First-principles data

| Compound | Symmetry | Case | Functional | Remark | Result |
|---|---|---|---|---|---|
| NiPt3Si4 (nickel platinum silicide) | P21/m | Zn at an interstitial site (Zn_i) | DFT-r2SCAN | with one Ni atom pushed out of its site, with the framework broken | binding energy E_b of one inserted Zn atom -1.79 eV |
| ordered Mg0.75Cd0.25Te | P-4m2 | Zn at an interstitial site (Zn_i) | r2SCAN+rVV10 | - | binding energy E_b of one inserted Zn atom -1.84 eV; intercalation voltage for one added Zn atom -0.92 V; volume change on inserting one Zn atom 13.6 Å3; net cell magnetic moment change ΔM for one added Zn atom 0.00 μ_B |